Within rev-vdW-DF2, the band of the Hf-O stretch of O bonded to Hf and Mo (the lower in wavenumber of 2 such; one mode per cell) at the reacting site after the step O-H* + MoO2Cl2 → O-MoO2Cl* + HCl on amorphous HfO2 surface model (OH coverage = 6.7 nm⁻²) (1.2 nm² per periodic cell) (remark: one small patch, and a learned potential made the glass; the product may have lower forms) is found to have a mean length of the stretching bonds of 2.156 Å. The H_i–Ga_Al pair in theta-Al2O3 (charge 0, spin 1/2, on the Al site with 4 O at a mean 1.77 Å, about C1 symmetry, nucleus: O with 2 Al at 1.75 to 1.82 Å and 1 Ga at 1.83 Å, 2.52 Å from the atom with the most spin) was studied in PBEsol on HSE06 geometries (remark: this charge is never the stable one), where its isotropic ¹⁷O hyperfine coupling a equals -42.8 MHz, its axial ¹⁷O hyperfine coupling b (A∥ = a + 2b) equals -8.30 MHz, its quadrupole coupling eQVzz/h of ¹⁷O equals 4.41 MHz and its net spin on the atom (in its Voronoi cell) equals 0.051 electrons. Within DFT-r2SCAN, NiGe in Pnma (isostructural with MnP, axes chosen so that b < a < c, pulled parallel to [010], only the axial stress nonzero) is found to have a shortest Ni-Ni distance (among the unstrained crystal's neighbours, at the highest stress) of 2.59 Å, a longest Ni-Ni distance (among the unstrained crystal's neighbours, at the highest stress) of 2.98 Å, a shortest Ni-Ge distance (among the unstrained crystal's neighbours, at the highest stress) of 2.35 Å and a longest Ni-Ge distance (among the unstrained crystal's neighbours, at the highest stress) of 2.50 Å. Within DFT-r2SCAN, an H atom (no metal; nearest O at 2.91 and 3.33 Å; H at 0.747 Å) at an O vacancy with two H 3.0 Å away (charge +1; as H2; the missing O was bonded to 1 Ga and 2 Zn; the metals nearest to the vacant site are Ga at 1.8 Å, Zn at 2.6 Å, Zn at 2.8 Å, In at 3.1 Å and Ga at 3.7 Å) in a-InGaZnO4 (low density, 4.75 g/cc) (remark: not checked against measurements; a learned potential made the glass; the structure isn't a minimum in HSE06; this form is never the stable one in HSE06) is found to have an isotropic ¹H hyperfine coupling of 3.0 MHz, a principal ¹H hyperfine value (smallest in size) of 1.4 MHz, a principal ¹H hyperfine value (middle in size) of 2.0 MHz and a principal ¹H hyperfine value (largest in size) of 5.5 MHz.